First-principles data

At the DFT-PBEsol level, a neutral Si vacancy in Sr2RuRhSi2 [P-4m2] (24-atom cell) shows a mean outward NN displacement Δr around the defect of 0.014 Å and a maximum host-atom displacement of 0.131 Å.
According to r2SCAN+D3(BJ), FeNb2S6 [Cm] has a heat of formation of -1.0 eV/atom.